DFT results

crystal & space group & case & lab value & functional & remark & result \\
\hline
Ag5CuSn2 & Pmm2 & - & - & r²SCAN & - & D(E) averaged from about 0.4 eV below to about 0.4 eV above EF 0.247 states/eV per atom \\
(010) IrPtGeSi surface & #26 & 6.1 Å thick layer & - & r2SCAN+SOC & - & E_vac − EF 4.88 eV \\
ordered Hf0.5Zr0.5O2 & #115 & neutral point defect V(Hf), supercell of 24 atoms & - & DFT-LDA & - & total spin magnetic moment of the cell 4 μ_B; maximum site-projected spin moment 0.596 μ_B \\
Se & P3121 & - & band gap 1.8 eV (grey (trigonal)) & PBE+D3(BJ) & - & calculated largest spacing between adjacent energy levels near the Fermi level 0.418 eV; calculated E_LUMO − E_HOMO 0.418 eV \\
(110) MgO surface & - & 10.4 Å thick layer & MgO (Fm-3m): ionisation energy 6.7 eV (MIES) & GGA-PBEsol & - & IP 4.67 eV \\
CsCuCl2Br & Cmcm & (100) surface, 7.2 Å film & - & GGA-PBEsol & - & IP 5.44 eV \\
Mo2S2SeTe & #156 & - & - & HSE & - & calculated E_LUMO − E_HOMO 0.124 eV \\
(010) Sr2PdZnSi6 surface & #8 & 4.4 Å thick layer & - & PET-OMat-S (machine-learned potential) & - & γ_surf 0.65 J/m² \\
orthorhombic BaBr2 & Pnma & (001) surface, 14.8 Å film & - & PBEsol+D3(BJ) & doubtful: it includes the strain energy of another functional's geometry & γ_surf 0.45 J/m² \\
(10-10) hcp Hf surface & - & 5.5 Å thick layer & - & MACE-MPA-0 (machine-learned potential) & - & γ_surf 1.79 J/m² \\
InAl2P2As & #156 & - & - & DFT-LDA & - & elastic stiffness c13 43.09 GPa; elastic stiffness c33 149.6 GPa; elastic stiffness c44 35.14 GPa \\
(010) FeNi3B4 surface & #38 & 5.7 Å thick layer & - & GGA-PBE & - & E_vac − EF 4.61 eV \\